Calculated properties

- Sn₂Ir₂Cd [P3̄m1], +2% biaxial strain in the (0001) plane: DFT (PBEsol) lowest optical phonon frequency at Γ (imaginary shown as negative) 73.61 cm-1
- Pt₂IrV₃ [C2/m]: PET-OMat-S (machine-learned potential) lowest optical phonon frequency at Γ (imaginary shown as negative) 83.67 cm-1
- HfZrBi2S2 [Imm2]: PET-MAD-S 1.6 (machine-learned potential) lowest optical phonon frequency at Γ (imaginary shown as negative) -91.78 cm-1
- zinc sulfide (ZnS) [P6₃mc]: DFT (PBEsol) lowest optical phonon frequency at Γ (imaginary shown as negative) 17.60 cm-1, ⟨ε_∞⟩ 6.088, n_avg (long-wavelength limit, mean over directions) 2.467, n_e − n_o 0.002 [lab value: ZnS (phase not stated): electronic permittivity = 5.2 (optical dielectric constant), refractive index = 2.37 (single value); ZnS (wurtzite, P63mc): size of the birefringence = 0.004 (single crystal, at 1400 nm)]
- Ni₂Y₂GeSi [P6̄m2]: PET-OMat-S (machine-learned potential) lowest optical phonon frequency at Γ (imaginary shown as negative) 45.03 cm-1
- Pt₄CrV [Pmmm]: SevenNet-l3i5 (machine-learned potential) lowest optical phonon frequency at Γ (imaginary shown as negative) 52.58 cm-1
- Cs4Ca2Te3S [Cm], +1.5% shear strain between [001] and [010]: DFT (r2SCAN) lowest optical phonon frequency at Γ (imaginary shown as negative) 17.67 cm-1, ⟨ε_∞⟩ 3.575, n_avg (long-wavelength limit, mean over directions) 1.891
- GaAu₂Mn [Fm3̄m]: PET-OMat-S (machine-learned potential) lowest optical phonon frequency at Γ (imaginary shown as negative) 78.60 cm-1
- MoW₂Ta [C2/m]: hybrid DFT (HSE06) lowest optical phonon frequency at Γ (imaginary shown as negative) 134.2 cm-1
- Rb₂GeSeTe [P2₁/m], on the lattice of K2GeSeTe: DFT (PBEsol) lowest optical phonon frequency at Γ (imaginary shown as negative) 35.53 cm-1
- Ta₂HfC₃ [Immm]: SevenNet-0 (machine-learned potential) lowest optical phonon frequency at Γ (imaginary shown as negative) 75.16 cm-1
- Zr3PtNi2Zn3 [P-62m]: DFT (PBEsol) lowest optical phonon frequency at Γ (imaginary shown as negative) 101.6 cm-1, ab-plane electron-phonon resistivity at room temperature 62.94 micro-ohm cm, e-ph resistivity at room temperature (I ∥ c) 40.01 micro-ohm cm, λ 0.515, electron mean free path at room temperature 3.056 nm
- silicon carbide (SiC) [Imm2], -0.8% biaxial strain in the (100) plane: DFT (r2SCAN) lowest optical phonon frequency at Γ (imaginary shown as negative) 264.6 cm-1, direction-averaged lattice contribution to the thermal conductivity at room temperature 239.4 W/(m K), κ_l,avg (300 K, no isotope scattering) 261.6 W/(m K) [lab value: unstrained SiC (phase not stated): thermal conductivity = 4.9 W/(cm K) (approximate)]
- Pb3SnSeTe3 [P4/mmm], +3% biaxial strain in the (001) plane, other dimensions held: optB88-vdW lowest optical phonon frequency at Γ (imaginary shown as negative) -70.97 cm-1
- silver aluminum sulfide (AgAlS₂) [P3m1]: DFT (r2SCAN) lowest optical phonon frequency at Γ (imaginary shown as negative) 34.50 cm-1
- BeHgMg2S4 [R3m]: DFT (r2SCAN) lowest optical phonon frequency at Γ (imaginary shown as negative) 27.90 cm-1, ⟨ε_∞⟩ 4.898, n_avg (long-wavelength limit, mean over directions) 2.213
- Al₃Ga₅P₅As₃ [P3m1]: DFT (PBEsol) lowest optical phonon frequency at Γ (imaginary shown as negative) 33.18 cm-1, direction-averaged lattice contribution to the thermal conductivity at room temperature 31.89 W/(m K), lattice contribution to the thermal conductivity normal to the c axis at room temperature 37.70 W/(m K), κ_l,avg (300 K, no isotope scattering) 32.57 W/(m K)
- L12 Ir₃Ti: BEEF-vdW lowest optical phonon frequency at Γ (imaginary shown as negative) 125.4 cm-1
- Cr₃Ge [Pm3̄n], -3% biaxial strain in the (001) plane, other dimensions held: hybrid DFT (HSE06) lowest optical phonon frequency at Γ (imaginary shown as negative) 168.3 cm-1
- ZnPt₂TiLa [I4̄m2], +2.25% biaxial strain in the (100) plane, other dimensions held: SevenNet-l3i5 (machine-learned potential) lowest optical phonon frequency at Γ (imaginary shown as negative) 18.40 cm-1
- Zr₃Se₄Te₂ [P3̄m1]: r²SCAN+rVV10 lowest optical phonon frequency at Γ (imaginary shown as negative) 20.38 cm-1
- Al₃Ga₄N₇ [R3m]: PET-OMat-S (machine-learned potential) lowest optical phonon frequency at Γ (imaginary shown as negative) 79.54 cm-1
- AlRhTi [P6₃/mmc]: HISS lowest optical phonon frequency at Γ (imaginary shown as negative) -29.78 cm-1
- PdPtTa₂ [Cmmm], +1% biaxial strain in the (001) plane: BEEF-vdW lowest optical phonon frequency at Γ (imaginary shown as negative) 56.61 cm-1